First-principles data

- cubic Ba2BiTaO6 (Fm-3m), holes: HSE06+SOC 600 K Seebeck coefficient when doped to 1e+18 carriers per cubic centimeter 573 μV K⁻¹, 600 K Seebeck coefficient when doped to 1e+19 carriers per cubic centimeter 376 μV K⁻¹, 600 K Seebeck coefficient when doped to 1e+20 carriers per cubic centimeter 190 μV K⁻¹, 600 K Seebeck coefficient when doped to 1e+21 carriers per cubic centimeter 70 μV K⁻¹
- NdRh3C (Pm-3m), holes: HSE (PF/τ)_max (600 K) 0.038 ×10¹⁰ W/(m K² s), (PF/τ)_max (900 K) 0.66 ×10¹⁰ W/(m K² s)